Calculated properties

* Ru/Ag(100), single adatom at a close-packed step: r2SCAN+rVV10 (remark: the adatom is metastable, as it's lower once it enters or rearranges the surface) nearest-neighbor Ag distance at the step foot 2.68 Å, atoms-in-molecules (Bader) charge at the step foot 0.07 e, Hirshfeld local magnetic moment magnitude at the bottom of the step 2.34 μ_B